Simulation summary

formula; system; theory; remark; result
transition state of the gas-phase reaction RuCp2 + Si(OCH3)(OSiH3)3 → Ru(CH3O)Cp + Si(OSiH3)3(cyclo[CHCHCHCHCH]); "singlet path, step 2 of 2; second reactant: a molecular model of a methoxy group; surface modeled: silica"; ωB97X-D3(BJ); another of the model's groups binds in the highest saddle, which may lie too low; "interatomic distance R(Ru-C) for the bond cleaved during the reaction 2.42 angstrom; Mayer bond index of the Ru-C bond that the reaction cleaves 0.30; interatomic distance R(Si-O) for the bond cleaved during the reaction 1.82 angstrom; Mayer bond index of the Si-O bond that the reaction cleaves 0.76; Ru-O bond distance (bond that forms during the reaction) 2.12 angstrom; Mayer bond order of the Ru–O bond formed in the reaction 0.33"
the product complex of the gas-phase ligand exchange Ru(CH3)Cp(CO)2 + AlCl3 → RuCpCl(CO)2 + Al(CH3)Cl2; singlet; ωB97X-D3(BJ); -; "interatomic distance R(Ru-C) for the bond cleaved during the reaction 4.50 angstrom; Mayer bond index of the Ru-C bond that the reaction cleaves 0.00; interatomic distance R(Al-Cl) for the bond cleaved during the reaction 2.31 angstrom; Mayer bond index of the Al-Cl bond that the reaction cleaves 0.61; Ru-Cl bond distance (bond that forms during the reaction) 2.41 angstrom; Mayer bond order of the Ru–Cl bond formed in the reaction 0.67"